Within DFT (r2SCAN), CoZrF6 [R-3] (at 3 GPa) is found to have a lowest optical phonon frequency at Γ (imaginary shown as negative) of 117.6 1/cm. PdNiSn4 [P4/mmm] (at 2 GPa) was studied in DFT (PBEsol), where its lowest optical phonon frequency at Γ (imaginary shown as negative) equals 75.46 1/cm. Ba2SrAg [P4mm] was studied in PET-OMAD-S (machine-learned potential), where its lowest optical phonon frequency at Γ (imaginary shown as negative) equals 37.19 1/cm. Within DFT (PBEsol), Cd2Si2P3Sb [C2] is found to have a lowest optical phonon frequency at Γ (imaginary shown as negative) of 52.64 1/cm. Within DFT (r2SCAN), GaAl2As2Bi [Cm] is found to have a lowest optical phonon frequency at Γ (imaginary shown as negative) of 57.55 1/cm, a lattice thermal conductivity (κ_xx + κ_yy + κ_zz)/3 at 300 K of 18.31 W/(m K) and a direction-averaged lattice contribution to the thermal conductivity at 300 K with every element isotopically pure of 18.44 W/(m K). NiAu2AgIn [P3m1] was studied in DFT (r2SCAN), where its lowest optical phonon frequency at Γ (imaginary shown as negative) equals 62.61 1/cm. Within MACE-MPA-0+D3(BJ) (machine-learned potential), Ba3Y4O9 [R-3] is found to have a lowest optical phonon frequency at Γ (imaginary shown as negative) of -141.7 1/cm. Within r2SCAN+D3(BJ)-ATM, Al2WO6 [P-31m] (-2.4% biaxial strain in the (0001) plane) is found to have a lowest optical phonon frequency at Γ (imaginary shown as negative) of 278.1 1/cm, a mean electronic dielectric constant ε_∞ of 4.815, a long-wavelength refractive index n_∞ averaged over polarisation directions of 2.194 and a double refraction (n_e − n_o) of 0.193. SrNiAu2 [R3m] was studied in hybrid DFT (HSE06), where its lowest optical phonon frequency at Γ (imaginary shown as negative) equals 59.03 1/cm. AgPN2 [I-42d] was studied in DFT (PBEsol), where its lowest optical phonon frequency at Γ (imaginary shown as negative) equals 94.73 1/cm, its mean electronic dielectric constant ε_∞ equals 6.210, its long-wavelength refractive index n_∞ averaged over polarisation directions equals 2.492 and its double refraction (n_e − n_o) equals -0.069. Within DFT (r2SCAN), InAsO2 [R-3m] (on the lattice of InScO2) is found to have a lowest optical phonon frequency at Γ (imaginary shown as negative) of -126.8 1/cm. Within DFT (PBEsol), BaPdAlIn [R3m] (on the lattice of BaPdZnIn) is found to have a lowest optical phonon frequency at Γ (imaginary shown as negative) of 74.20 1/cm. NbTi2AlB [P4/mmm] (on the lattice of HfTi2AlB) was studied in PET-MAD-S 1.6 (machine-learned potential), where its lowest optical phonon frequency at Γ (imaginary shown as negative) equals 165.2 1/cm. Within MACE-MPA-0 (machine-learned potential), YTaN2O [Pmc21] is found to have a lowest optical phonon frequency at Γ (imaginary shown as negative) of 81.01 1/cm. skippenite (Bi2Se2Te) [R-3m] (+1.5% biaxial strain in the (0001) plane, other dimensions held) was studied in HSE06+D3(BJ), where its lowest optical phonon frequency at Γ (imaginary shown as negative) equals 44.27 1/cm. KGaC2O6 [R-3] was studied in vdW-DF2, where its lowest optical phonon frequency at Γ (imaginary shown as negative) equals 125.8 1/cm.